We ran PBEsol on NbVC [C2/m] and found that its energy of formation is -0.5 eV/atom.

When a Fe atom occupying a vanadium lattice site (Fe_V) in Rh3 V1 [Pm-3m] (dopant: Fe, 25%) is calculated with LDA+SOC, the density of states within about 0.4 eV of the Fermi level is 0.877 states/eV per atom, the net spin moment of the cell is 3.574 μB, the largest spin moment on one atom is 2.888 μB and the largest orbital moment on one atom, in size is 0.062 μB.

We ran rev-vdW-DF2 on AlInGa4Te3S3 [Cm] and found that its volume is 26 Å³/atom.

When the (001) facet of Bi1 O2 [C2/c] (14.6 Å thick) is calculated with PBEsol+D3(BJ), the work function is 6.3 eV.

We ran PBEsol on Cu substituting for Mg (site 2 of 3) in Mg5Zn3O8 [R-3m] (6.67% Cu) and found that its net spin moment of the cell is 1 μB and its largest spin moment on one atom is 0.603 μB.

We ran LDA on Ge1 H3 K1 [P21/m] and found that its theoretical widest gap near the Fermi level is 2.164 eV and its theoretical gap between filled and empty levels is 2.164 eV.

When HfAuIn [P-6m2] is calculated with BEEF-vdW, the density of states within about 0.2 eV of the Fermi level is 0.569 states/eV per atom and the mean Fermi velocity is 4.763 10⁵ m/s.

When a Nb atom occupying a Sb lattice site (Nb_Sb) in famatinite Cu3SbS4 (1/4 substitution) is calculated with r2SCAN+rVV10 (remark: doubtful: the average over energy may be far from the value at the Fermi level itself, and can even change the other way), the density of states within about 0.4 eV of the Fermi level is 0.226 states/eV per atom.

We ran r2SCAN on Ga1 Y3 Zn2 [P4/mmm] and found that its lattice constant a is 3.561 Å and its lattice constant c is 10.73 Å.

We ran HSE06 on the (110) facet of Fe1 Ru1 Sc1 Zr1 [F-43m] (6.7 Å thick) and found that its work function is 4.3 eV.

We ran LDA on Zr4SnS8 [R-3m] and found that its density of states within about 0.4 eV of the Fermi level is 0.402 states/eV per atom.

We ran PBEsol+DMFT on the (100) facet of As2 La1 Ni1 Ru1 [P4/nmm] (4.2 Å thick) and found that its theoretical band gap is 0.0 eV.

We ran PET-MAD-S 1.6 (machine-learned potential) on La2 Pd5 Pt7 Sb2 [Fmm2] and found that its shear modulus (Hill average) is 49.79 GPa, its Young's modulus (Hill average) is 134.1 GPa, its highest zone-centre vibration of the computed cell is 171.5 cm⁻¹, its energy of mixing from LaPd6Sb and LaPt6Sb in the P4/mmm structure is -13.47 meV/atom, its Poisson's ratio (Hill average) is 0.346 and its longitudinal speed of sound in a polycrystal is 3.854 km/s.

When Al1 Ga4 Sb5 [I-4m2] is calculated with LDA (remark: doubtful: it includes the strain energy of another functional's geometry), the energy of formation is -0.1 eV/atom.

When Mn substituting for Zn in ZnO [F-43m] (1 in 27) is calculated with PBEsol, the net spin moment of the cell is 4.926 μB and the largest spin moment on one atom is 3.927 μB.

We ran LDA on Ge substituting for C in ZnCN2 [C2] (1 in 8) (remark: doubtful: it includes the strain energy of another functional's geometry) and found that its substitution energy is 3.0 eV.

When a neutral vacancy on the Se sublattice (V_Se) in Ag1 Pd7 Se2 [I4/mmm] (30-atom cell, μ_i = μ_i(pure element)) is calculated with r2SCAN+D3(BJ)-ATM (remark: doubtful: it includes the strain energy of another functional's geometry), the defect formation energy is 1.8 eV.

We ran r2SCAN on the (110) facet of Ga2 Pd1 Ru1 [P4/mmm] (4.3 Å thick) (remark: doubtful) and found that its density of states within about 0.2 eV of the Fermi level is 0.782 states/eV per atom.

We ran mTASK on a Sb atom occupying a Te lattice site (Sb_Te) (site 5 of 6) in Mg1 Te6 Zn5 [P3m1] (1/18 substitution) (remark: doubtful) and found that its theoretical widest gap near the Fermi level is 2.260 eV.

When the (100) facet of Ge1 Mn1 Ni4 [C2/m] (15.0 Å thick) is calculated with r2SCAN, the mean distance to the nearest neighbour is 2.470 Å, the distance between the film's outermost nuclei is 13.85 Å and the shortest distance between two atoms is 2.431 Å.

We ran r2SCAN on YPd2Al3 [P6/mmm] and found that its lattice constant a is 5.361 Å and its lattice constant c is 4.204 Å.

We ran HSE06 on a Ni atom occupying an Al lattice site (Ni_Al) in Al2 Ba1 Ge2 La1 [P-3m1] (1/8 substitution) and found that its density of states within about 0.4 eV of the Fermi level is 0.355 states/eV per atom.

We ran LDA on Co2 P2 Y1 [P-3m1] and found that its density of states within about 0.4 eV of the Fermi level is 0.684 states/eV per atom.

When a Ru atom occupying a Pt lattice site (Ru_Pt) (site 1 of 3) in Al1 Pt3 [P4/mbm] (1/24 substitution) is calculated with HSE12s, the density of states within about 0.4 eV of the Fermi level is 0.414 states/eV per atom.